gas-phase dissociative ionization e⁻ + Mn(MeCp)(CO)3 → Mn(MeCp)(CO)2 + CO⁺ + 2 e⁻
functional: PBE0-D3(BJ)//ωB97X-D3(BJ)
remark: the double hybrid and the other functionals disagree; a ground state's spin is unsure
thermochemical threshold at 0 K: 16.02 eV

the gas-phase dissociation SiClI2 → SiI2 + Cl
functional: ωB97M-V//ωB97X-D3(BJ)
remark: not checked against measurements
BDE at 0 K: 2.87 eV

polar orthorhombic (Pca21) Hf0.5Zr0.5O2 with Er on 18.8% of the cation sites and compensating vacancies on 4.69% of the O sites, zero stress, single Hf13Zr13Er6O61 SQS, single domain, axis 1 ∥ long axis, axis 3 ∥ P (fluorite reference)
functional: r²SCAN+rVV10
remark: not checked against measurements; the polar phase is strongly distorted; a more distorted form of the stress-free polar phase is lower
piezoelectric tensor element e31: 0.19 C m⁻²
piezoelectric tensor element e32: -0.78 C m⁻²
piezoelectric tensor element e15: 0.11 C m⁻²
piezoelectric tensor element e24: 0.73 C m⁻²

W(110) (clean surface), ordered monolayer of the carboxylic acid C19H38O2 (R-COOH → RCOO* + ½ H2, R = octadecyl), molecules packed at 4.04 per nm², 2 to a cell
functional: r²SCAN+rVV10 on rev-vdW-DF2 geometries
remark: not checked against measurements
per-molecule reaction energy ΔE_r (from the uncoated surface and gaseous reactant, ΔE_r < 0 favorable): -3.75 eV
WF of the uncoated surface: 5.01 eV